DFT results

the DEA reaction of an isolated Zr(SH) molecule yielding Zr⁻ and neutral SH was studied in PBE0-D3(BJ)//ωB97X-D3(BJ) (remark: not checked against measurements; a ground state's spin is unsure; an atom's spin-orbit lowering may be too small; the neutral has a lower form), where its thermochemical threshold energy at 0 K equals 3.25 eV.
gaseous AuCl(PMe3) (name: chloro(trimethylphosphine)gold) was studied in ωB97X-D3(BJ), where its zero-point energy equals 3.184 eV.
Within rev-vdW-DF2, the CH3C(O)CHCCH2 adsorbate on a Sc/Si-terminated ScSi(010) slab (bulk axes c < a < b) (remark: this method missed its lab check; the program warned about an electronic state) is found to have an adsorption energy (negative if bound) of -3.72 eV and a formation energy (against CH4(g), H2O(g) and H2(g)) of 3.56 eV.
The Mn_i defect in diamond cubic elemental silicon (charge 0, spin 3/2, about C3v symmetry, nucleus: Si with 4 Si at 2.32 to 2.38 Å and 1 Mn at 2.48 Å, 2.48 Å from the atom with the most spin) was studied in PBEsol on HSE06 geometries (remark: the isotropic part lacks core polarization), where its isotropic ²⁹Si hyperfine coupling a equals 4.16 MHz and its axial ²⁹Si hyperfine coupling b (A∥ = a + 2b) equals 1.52 MHz.
Within HISS, H_O (one H on an O site) in amorphous In-Ga-Zn oxide with In:Ga:Zn = 1:1:4 (mean over sites) (remark: a learned potential made the glass; not checked against measurements) is found to have a reaction energy per H of filling the vacancy from H2 gas (negative if favourable) (charge 0 when empty and +1 when filled, Fermi level at the conduction band minimum) of -0.16 eV and a reaction energy per H of filling the vacancy from H2 gas (negative if favourable) (charge +2 when empty and +1 when filled, Fermi level at the conduction band minimum) of -1.23 eV.
Within binary-encounter-Bethe (BEB) theory on Hartree-Fock orbitals with an ωB97M-V threshold, gaseous InBr2I (name: dibromoiodoindium) (remark: not checked against measurements) is found to have a peak total electron-impact ionization cross section of 16.0 Å² and an electron energy at the peak of the ionization cross section of 62 eV.
S on O's site next to interstitial Zn in wurtzite ZnO [P63mc] (charge +2, atom: O with 5 Zn at 2.01 to 2.13 Å, 2.0 Å from the defect) was studied in PBEsol ΔSCF on r2SCAN geometries (remark: such values missed their lab check), where its core-level O 1s binding-energy shift (relative to the perfect crystal) equals 1.10 eV.
Ordered Ga-for-Al substitution (1 per 6 Al sites) in aluminium nitride (AlN) [P6_3mc, No. 186] (wurtzite structure, neutral Al5GaN6 cell of symmetry P31m, in tension along [0001], other stresses relaxed) was studied in GGA-PBEsol, where its true tensile stress (at 15% tensile strain) equals 39.5 GPa and its true tensile stress (at 16.2% tensile strain) equals 39.2 GPa.